Formula, Symmetry, System, Functional, Remark, Result
hexagonal intermetallic Ta2V3Al, "P6_3/mmc, no. 194", -, GGA-PBEsol, -, elastic shear modulus 63 GPa; modulus of elasticity in tension 170 GPa
orthorhombic Ca3Al2Sb4 (calcium aluminum antimonide), "Pnnm, no. 58", -, "r2SCAN with the gap of HSE06, with independent particles", -, film extinction coefficient at 365 nm 2.54; 365 nm refractive index (RI) of the film 3.96
monoclinic VSn5Mg5LiN12, "Pc, no. 7", -, r²SCAN, -, volume per atom 13.5 Å³/atom
CsZnInAs2, Pnma, (011) surface, r2SCAN+rVV10, -, surface energy σ 0.59 J m-2
tetragonal MgNiO2 (magnesium nickel oxide), "P4/mmm, no. 123", "temperature: 300, grain: 20, mass of: Mg, mass: 58.7", "Boltzmann equation in r2SCAN+U, with Mg's mass set to 58.7", without scattering by spins, "κ_lat,b(300 K) from r²SCAN+U BTE calculations with the mass of one atomic species changed 39.65 W/mK; lattice thermal conductivity along the c axis at 300 K (BTE, r2SCAN+U, one element's mass altered) 35.47 W/mK; average lattice thermal conductivity for a grain size of 20 nm at 300 K (BTE, r2SCAN+U, atomic mass of one element changed) 8.76 W/mK"
monoclinic Cd2AsP, "P2_1/c, no. 14", -, HSEsol, -, formation energy -0.11 eV atom⁻¹
hexagonal TlScSe2 (thallium scandium selenide), "P6_3/mmc, no. 194", -, r2SCAN+rVV10, -, bulk modulus K 50 GPa
tetragonal Na2PbNiO4 (sodium lead nickel oxide), "P4_122, no. 91", -, r2SCAN+U, -, net spin moment 0.00 μB per atom
LaThSc2Sb4, R-3m, -, r²SCAN, -, bulk modulus K 68 GPa
Sr5In2Se6, R-3m, -, r²SCAN, -, calculated bandgap energy 1.19 eV
Bi4GeO7Te, Pmc21, (210) surface, r²SCAN, -, surface energy σ 0.57 J m-2
monoclinic CuCsPTeSe2, "P2_1/c, no. 14", "temperature: 300, doping: 20", a constant relaxation time in r2SCAN with spin-orbit coupling, -, "S (n-type, 10²⁰ cm⁻³, 300 K, constant τ) -166 μV K⁻¹; p-type Seebeck coefficient S (CRTA, p = 10²⁰ cm⁻³, T = 300 K) 176 μV K⁻¹"